* formation of [TiCl$_{3}$]⁻ together with rearranged [OAc]⁺ by electron impact on TiCl$_{3}$(OAc)(g): B2GP-PLYP-D3(BJ)//ωB97X-D3(BJ) (remark: not checked against measurements) thermodynamic threshold energy at 0 K 9.83 eV
* gas-phase dissociative electron attachment e⁻ + i-C3F7I → CF3CFICF2⁻ (as loosely held pieces) + F, parent molecule: heptafluoro-2-iodopropane: B2GP-PLYP-D3(BJ)//ωB97X-D3(BJ) (remark: not checked against measurements) thermodynamic threshold energy at 0 K 1.55 eV
* gas-phase reaction e + MoH$_{2}$F$_{2}$ → MoH$_{2}$F⁺ + F + 2e with rearrangement of the fragment ion: PBE0-D3(BJ)//ωB97X-D3(BJ) (remark: not checked against measurements; a ground state's spin is unsure) thermodynamic threshold energy at 0 K 13.44 eV
* In(SH)⁺ + SH⁻ channel in the electron-impact ion-pair dissociation of gas-phase In(SH)$_{2}$: CCSD(T)//ωB97X-D3(BJ) (remark: not checked against measurements) thermodynamic threshold energy at 0 K 7.65 eV
* gas-phase dissociative ionization e⁻ + nBuNH2 → nPr + CH2NH2⁺ + 2 e⁻, parent molecule: butylamine: PBE0-D3(BJ)//ωB97X-D3(BJ) thermodynamic threshold energy at 0 K 9.67 eV
* the gas-phase dissociative ionization e⁻ + POF3 → POF2⁺ + F + 2 e⁻: PBE0-D3(BJ)//ωB97X-D3(BJ) (remark: not checked against measurements) thermodynamic threshold energy at 0 K 16.01 eV
* the gas-phase dissociative electron attachment e⁻ + ZnEt(OtBu) → Zn(OtBu) + C2H5⁻: ωB97M-V//ωB97X-D3(BJ) (remark: not checked against measurements) thermodynamic threshold energy at 0 K 3.23 eV
* dissociative electron attachment to gas-phase BHBr yielding BH⁻ + Br: ωB97M-V//ωB97X-D3(BJ) (remark: not checked against measurements) thermodynamic threshold energy at 0 K 3.38 eV
* I-atom loss on electron ionization of gaseous CoOI (products: CoO⁺ + I + 2 e⁻): B2GP-PLYP-D3(BJ)//ωB97X-D3(BJ) (remark: not checked against measurements) thermodynamic threshold energy at 0 K 11.60 eV
* H⁻ + PHCl⁺ ion-pair channel of gas-phase PH$_{2}$Cl under electron impact: B2GP-PLYP-D3(BJ)//ωB97X-D3(BJ) (remark: not checked against measurements) thermodynamic threshold energy at 0 K 11.73 eV
* gas-phase dissociative ionization e⁻ + Ge(vinyl) → Ge⁺ + C2H3 + 2 e⁻: r²SCAN-D4//ωB97X-D3(BJ) (remark: not checked against measurements) thermodynamic threshold energy at 0 K 10.89 eV
* dissociative electron attachment to gas-phase SiH$_{2}$FBr yielding SiHFBr⁻ + H: ωB97M-V//ωB97X-D3(BJ) (remark: not checked against measurements) thermodynamic threshold energy at 0 K 1.65 eV
* gas-phase dissociative ionization e⁻ + TiPhCl3 → TiPhCl2⁺ (rearranged) + Cl + 2 e⁻: ωB97M-V//ωB97X-D3(BJ) (remark: not checked against measurements) thermodynamic threshold energy at 0 K 11.67 eV
* gas-phase dissociative electron attachment e⁻ + Ta(NtBu)(NEt2) → Ta(NEt2) + NtBu⁻: r²SCAN-D4//ωB97X-D3(BJ) (remark: not checked against measurements) thermodynamic threshold energy at 0 K 5.52 eV
* gas-phase dissociative ionization e⁻ + AlMe2(NSi2H6) → AlMe2 + NSi2H6⁺ (rearranged) + 2 e⁻: B2GP-PLYP-D3(BJ)//ωB97X-D3(BJ) (remark: not checked against measurements) thermodynamic threshold energy at 0 K 10.72 eV
* the gas-phase dissociative ionization e⁻ + CCl3O → COCl2⁺ + Cl + 2 e⁻, parent molecule: trichloromethoxy radical: PBE0-D3(BJ)//ωB97X-D3(BJ) (remark: not checked against measurements) thermodynamic threshold energy at 0 K 10.74 eV